{"formula": "o-HfO₂", "sg": "Pca2₁, orthorhombic", "case": "point defect Pd_Hf", "xc": "DD-RSH-CAM", "r_min(Pd–O), charge state q = +2 [angstrom]": 1.90, "off-centre displacement of the Pd atom at charge +2 [angstrom]": 0.51, "r_min(Pd–O), charge state q = +1 [angstrom]": 1.93, "off-centre displacement of the Pd atom at charge +1 [angstrom]": 0.39, "r_min(Pd–O), charge state q = 0 [angstrom]": 1.94, "off-centre displacement of the Pd atom at charge 0 [angstrom]": 0.33}